| Compound | Functional | Closest Ti(ads)–N(surf) contact [Å] | d_min(Ti_ads-Ti_surf) [Å] | Closest O(ads)–Ti(surf) contact [Å] | Intra-adsorbate C–C bond length [Å] | Adsorbate Ti–O bond length [Å] | Adsorbate C–O bond length [Å] |
|---|---|---|---|---|---|---|---|
| Ti(CH3CH(CH3)O) fragment adsorbed on the (100) surface of TiN terminated by both nitrogen and titanium | rev-vdW-DF2 | 1.87 | 2.79 | 2.19 | 1.52 | 1.91 | 1.43 |